[DFT-PBEsol] ZnCd3Se3Te in P3m1: hole mass (harmonic mean over directions) = 0.178 m_e, shear modulus (Hill average) = 16.80 GPa, Young's modulus (Hill average) = 45.45 GPa, elastic constant C11 = 74.88 GPa, elastic constant C12 = 42.03 GPa
[PET-OMAD-S (machine-learned potential)] Ti2Hf2CN in Cmmm: volume = 13.9 Å³ per atom
[optB88-vdW] Mo3V5 in Pmm2, in the Ti5Mo3 lattice: density of states within about 0.2 eV of the Fermi level = 1.301 states/eV per atom
[DFT-PBEsol] ordered MoSb0.5P0.5 in Pmn2_1 (remark: without LO-TO splitting): highest zone-center phonon = 381 cm⁻¹